Simulation summary

Q: What does GFN1-xTB (tight binding) give for TaTi₃CN₃ [P4/mmm, tetragonal]?
A: The Voigt–Reuss–Hill shear modulus is 147.1 GPa, the aggregate Young's modulus Y (VRH) is 371.5 GPa, the elastic constant C11 is 498.3 GPa, the elastic constant C12 is 149.4 GPa, the elastic constant C13 is 132.5 GPa and the elastic constant C33 is 524.8 GPa.

Task: estimate the MACE-MPA-0 (machine-learned potential) result for ordered Sc₀.₂In₀.₈N [I4̄m2, tetragonal].
Answer: Voigt–Reuss–Hill shear modulus 43.94 GPa, aggregate Young's modulus Y (VRH) 116.4 GPa, elastic constant C11 190.5 GPa, elastic constant C12 53.33 GPa, elastic constant C13 91.08 GPa and elastic constant C33 141.3 GPa

Q: What does PET-OMat-S (machine-learned potential) give for Ti3RhZn2 [P4mm]?
A: The Voigt–Reuss–Hill shear modulus is 43.45 GPa, the aggregate Young's modulus Y (VRH) is 116.3 GPa, the elastic constant C11 is 143.9 GPa, the elastic constant C12 is 115.7 GPa, the elastic constant C13 is 107.1 GPa and the elastic constant C33 is 132.0 GPa.

Q: What does SevenNet-l3i5 (machine-learned potential) give for GeSnSTe [C2/m]?
A: The Voigt–Reuss–Hill shear modulus is 22.14 GPa, the aggregate Young's modulus Y (VRH) is 57.39 GPa, the νH is 0.296, the polycrystalline longitudinal elastic wave velocity vl is 3.697 km s⁻¹, the polycrystalline shear wave velocity is 1.989 km s⁻¹ and the θD from elastic constants is 223.1 K.

Q: What does PET-OMat-S (machine-learned potential) give for Ga₄PAsSb₂ [Pmm2, orthorhombic]?
A: The Voigt–Reuss–Hill shear modulus is 33.01 GPa, the aggregate Young's modulus Y (VRH) is 82.19 GPa, the νH is 0.245, the Vickers hardness HV from an empirical formula is 4.985 GPa, the polycrystalline longitudinal elastic wave velocity vl is 4.414 km s⁻¹ and the polycrystalline shear wave velocity is 2.566 km s⁻¹.

Q: What does PBEsol give for PdTe2 [Pa-3]?
A: The Voigt–Reuss–Hill shear modulus is 28.27 GPa, the aggregate Young's modulus Y (VRH) is 76.96 GPa, the elastic constant C11 is 131.4 GPa, the elastic constant C12 is 73.03 GPa, the elastic constant C44 is 27.68 GPa and the νH is 0.361.

Q: What does PET-OMat-S+D3(BJ) (machine-learned potential) give for RbAgZnS2 [C2/c]?
A: The Voigt–Reuss–Hill shear modulus is 10.23 GPa, the aggregate Young's modulus Y (VRH) is 28.50 GPa, the νH is 0.393, the polycrystalline longitudinal elastic wave velocity vl is 3.570 km s⁻¹, the polycrystalline shear wave velocity is 1.496 km s⁻¹ and the θD from elastic constants is 176.0 K.

Task: estimate the PET-MAD-S 1.6+D3(BJ) (machine-learned potential) result for Mg₄RbPAs₂ [P4/mmm, tetragonal].
Answer: Voigt–Reuss–Hill shear modulus 21.36 GPa, aggregate Young's modulus Y (VRH) 52.39 GPa, elastic constant C11 91.44 GPa, elastic constant C12 15.41 GPa, elastic constant C13 10.01 GPa and elastic constant C33 47.98 GPa